Computed values

BLYP run on Pd2Al (space group I4/mmm) finished: density of electronic states g(E) within roughly 0.2 eV on either side of the Fermi level = 0.362 states/eV per atom